DFT results

compound & space group & system & theory & remark & E$_{vac}$ − E$_{CBM}$ [eV] \\
\hline
Na2PtS2 & Immm & (010) surface, 16.5 Å film & hybrid DFT (HSE06) & - & 4.42 \\
GaAlN2 & Pca21 & (100) surface, 13.6 Å film & TPSS & - & 3.31 \\
rhombohedral Ti$_3$NiS$_6$ & R$\bar{3}$ & (11$\bar{2}$0) surface plane, 5.8 Å film & r²SCAN+rVV10 & - & 5.15 \\
FeAsSe & P21/c & (010) surface, 14.5 Å film & hybrid DFT (HSE06) & - & 4.41 \\
tetragonal Ti$_2$GeO$_6$ & P4$_2$/mnm & (001) surface plane, 17.6 Å film & r²SCAN+D3(BJ)-ATM & - & 4.37 \\
β-osmium tetraphosphide & - & (001) surface plane, 18.7 Å film & DFT (r2SCAN) & - & 4.66 \\
rhombohedral InGa$_3$BP$_5$ & R3m & (11$\bar{2}$0) surface plane, 5.7 Å film & DFT (r2SCAN) & doubtful: the cells may differ in a second way, such as a distortion that only some of them made, so their differences needn't come from the stated change & 4.71 \\
Mg2CdZnO4 & I-42m & (100) surface, 4.7 Å film & DFT (LDA) & - & 6.05 \\
monoclinic InGa$_5$Se$_2$S$_4$ & Cm & 2D form, 2 layers & DFT (LDA) & doubtful & 4.72 \\
rhombohedral BiGaO$_3$ & R$\bar{3}$ & (11$\bar{2}$0) surface plane, 5.2 Å film & r²SCAN+D3(BJ)-ATM & - & 3.05 \\
trigonal MgYAlGe$_2$ & P3m1 & (11$\bar{2}$0) surface plane, 8.5 Å film & MVS & - & 3.56 \\
orthorhombic BeZn$_2$Te$_3$ & Imm2 & (100) surface plane, 8.4 Å film & HSE12 & - & 2.84 \\
monoclinic Pb$_3$SnSSe$_3$ & Cm & (010) surface plane, 8.5 Å film & DFT (r2SCAN) & - & 3.32 \\
orthorhombic ordered Cd$_{0.2}$Hg$_{0.8}$S$_{0.2}$Te$_{0.8}$ & Imm2 & (010) surface plane, 11.3 Å film & DFT (r2SCAN) & - & 4.29 \\
tetragonal SrZnAsF & P4/nmm & (100) surface plane, 8.1 Å film & DFT-PBEsol & - & 2.59 \\
rhombohedral MgPSe$_3$ & R$\bar{3}$ & 2D form, 2 layers & HSEsol & - & 3.61 \\
ZnSb2 & P43212 & (001) surface, 10.5 Å film & r²SCAN+D3(BJ) & - & 3.59 \\
rhombohedral ordered ZnS$_{0.75}$Te$_{0.25}$ & R3m & (11$\bar{2}$0) surface plane, 7.8 Å film & DFT (r2SCAN) & - & 3.35 \\
Ag$_2$WSe$_4$ & - & 2D form & DFT (r2SCAN) & - & 4.01 \\
triclinic ordered PbSnS$_{1.5}$Te$_{0.5}$ & P$\bar{1}$ & (100) surface plane, 20.7 Å film & HISS & doubtful: the cells may differ in a second way, such as a distortion that only some of them made, so their differences needn't come from the stated change & 4.21 \\
Pb4SnS5 & I4/m & (100) surface, 4.6 Å film & hybrid DFT (HSE06) & - & 3.84 \\
NiAs-type MgTe & P63/mmc & (11-20) surface, 12.5 Å film & DFT (LDA) & - & 4.36 \\
matlockite-type BaFCl & - & (100) surface plane, 4.4 Å film & DFT-PBEsol & - & 1.63 \\
orthorhombic inverse perovskite Sr$_3$SiO & - & (001) surface plane, 10.6 Å film & DFT (r2SCAN) & - & 1.61 \\
orthorhombic CdGaNO & Pca2$_1$ & (110) surface plane, 8.9 Å film & DFT (LDA) & - & 4.95 \\
monoclinic ZrSnO$_4$ & C2/c & (001) surface plane, 7.6 Å film & hybrid DFT (HSE06) & - & 3.33 \\
K2AgVSe4 & Fddd & (100) surface, 5.9 Å film & HISS & - & 3.09 \\
KAg2VO4 & I-42m & (100) surface, 8.7 Å film & HISS & - & 3.35 \\
ZrSn4S2Se8 & Cm & sheet, 1 layer & HSE06+D3(BJ) & - & 5.46 \\
Sr3PbTe4 & P4/mmm & (110) surface, 16.4 Å film & DFT (LDA) & - & 3.29 \\
germania (GeO$_2$) & - & (001) thin film, about 10 Å thick, with Te for the outermost O & HSEsol & - & 3.74 \\
CdZnO2 & Cmc21 & (010) surface, 12.6 Å film & r²SCAN+D3(BJ) & - & 5.21 \\